Calculated properties

bare Pt(111), surface Pt atom (bonded to 9 Pt, and to O of the adsorbate; 0.1 Å above the adsorbate-free surface's top heavy atom; one of 3 alike) beside the adsorbed product of the step OH* → O* + H* (earlier: OH is adsorbed alone), coverage 0.94 per nm² by RPBE ΔSCF on r2SCAN+rVV10 geometries (remark: the program warned about the relaxation's electronic state; the product may have lower forms) -> core-level Pt 4f7/2 binding energy (from the Fermi level, calibrated to one measured line) 71.20 eV, core-level Pt 4f7/2 binding-energy shift (relative to the substrate's own line) 0.14 eV